Calculated properties

Q: What does r²SCAN+rVV10 give for a surface Co atom (bonded to H and 9 Co, and to Ge of the adsorbate; 0.1 Å above the adsorbate-free surface's top heavy atom; one of 2 alike) beside the adsorbed product of the step GeH4 → GeH3* + H* on clean Co(0001) (coverage 1.19 per nm²) (remark: the product may have lower forms)?
A: The bonded Co–H distance is 1.63 Å, the shortest Co–Co bond length is 2.42 Å, the largest bond length d(Co–Co) is 2.55 Å and the r(Co_surf–Ge_ads) is 2.36 Å.